r2SCAN+U predicts that the gadolinium nickel oxide Gd<sub>2</sub>Ni<sub>2</sub>O<sub>5</sub> (P4/mmm, No. 123) has a percent change in lattice parameter a per 1% change in volume of 0.23 and a percentage change in lattice constant c for a volume change of 1% of 0.55. r2SCAN+rVV10 predicts that GaSb (P42/mnm) (remark: has imaginary modes) has a largest imaginary phonon frequency of -13 cm⁻¹, a high-frequency edge of the phonon DOS of 243 cm⁻¹ and a highest zone-center longitudinal optical phonon frequency of 243 cm⁻¹. In experiments on GaSb (cubic, F-43m), the zone-centre LO phonon is 232.6 cm⁻¹ (298 K, Raman scattering). r2SCAN gives the calcium gallium phosphide Ca<sub>3</sub>Ga<sub>2</sub>P<sub>4</sub> (C2/c, No. 15) (calculated at 300 K) a grain-interior phonon thermal conductivity parallel to a at 100 nm grain size of 1.4 W/mK, an intragrain lattice thermal conductivity along b for a grain size of 100 nm of 1.6 W/mK and a c-axis κ<sub>ph</sub> within one 100 nm crystallite of 1.5 W/mK. r2SCAN gives VRhSn intermetallic (F-43m, No. 216) a largest longitudinal component of the piezoelectric stress tensor in any direction of 1.92 C/m², a largest longitudinal piezoelectric charge coefficient of 18.9 pC/N, a maximum shear piezoelectric coefficient d of 32.8 pC/N, a hydrostatic piezoelectric strain coefficient (magnitude) of 0.0 pC/N, a largest longitudinal piezoelectric voltage constant of 42.3 mV m/N and a maximum k_t² of 3.9 %. r2SCAN gives the magnesium beryllium tin phosphide MgBeSn<sub>2</sub>P<sub>4</sub> (I-4, No. 82) a root-mean-square displacement of magnesium along the c axis at 298 K of 0.102 Å, a √⟨u_⊥c²⟩ of Mg at 298 K of 0.101 Å, a root-mean-square displacement of beryllium along the c axis at 298 K of 0.101 Å, a √⟨u_⊥c²⟩ of Be at 298 K of 0.101 Å, a root-mean-square displacement of tin along the c axis at 298 K of 0.088 Å and a √⟨u_⊥c²⟩ of Sn at 298 K of 0.089 Å. r2SCAN gives the silver niobium oxide Ag<sub>2</sub>Nb<sub>4</sub>O<sub>11</sub> (R-3c, No. 167) (remark: has imaginary modes) an electronic dielectric constant of 6.51, a refractive index n of 2.55, a birefringence of 0.142, a reflectance in the transparent region below the gap of 0.191, an electronic part of the polarisability (α<sub>el</sub>) of 31.9 Å³ per formula unit and a highest polar longitudinal optical phonon frequency of 861 cm⁻¹. r2SCAN+rVV10 predicts that Ba4SnTe5 (I4) has a high-frequency edge of the phonon DOS of 146 cm⁻¹, a highest zone-center longitudinal optical phonon frequency of 146 cm⁻¹, an arithmetic mean of the phonon frequencies of 80 cm⁻¹, a Debye temperature from the mean phonon frequency of 153 K, a largest frequency gap in the phonon band structure of 0 cm⁻¹ and a vibrational zero-point energy of 14.9 meV atom⁻¹. HSE06 with spin–orbit coupling gives In<sub>2</sub>GeSe<sub>4</sub> (C2/m, No. 12) a Seebeck coefficient α at 300 K without doping of -159 μV/K, a Seebeck coefficient α at 600 K without doping of -65 μV/K and a Seebeck coefficient α at 900 K without doping of -47 μV/K. PBEsol+U gives Ca3CuRhO6 (C2/c) an electronic dielectric constant of 7.55, a vibrational part of the static dielectric constant of 10.6, a refractive index n of 2.75, a birefringence of 0.564, a reflectance in the transparent region below the gap of 0.217 and an electronic part of the polarisability (α<sub>el</sub>) of 21.4 Å³ per formula unit. r2SCAN+rVV10 gives Rb<sub>2</sub>TeSe<sub>4</sub> (C2/m, No. 12) (calculated at 300 K) a κ<sub>L</sub>,a of 1.0 W/mK, a phonon thermal conductivity along b of 0.86 W/mK and a lattice thermal conductivity along the c axis of 1.3 W/mK. r2SCAN+rVV10 gives SnClF (tin(II) chloride fluoride) (Pnma, No. 62) (remark: without LO-TO splitting) a maximum zone-center phonon frequency (no LO-TO splitting) of 359 cm⁻¹. r2SCAN+rVV10 gives the magnesium cadmium telluride MgCdTe<sub>2</sub> (R3m, No. 160) a sum of the elastic compliance constants s<sub>11</sub> and s<sub>12</sub> at 0 K of 14.2 1/TPa, an elastic compliance S<sub>13</sub> at 0 K of -6.03 1/TPa and an elastic compliance S<sub>33</sub> at 0 K of 20.7 1/TPa.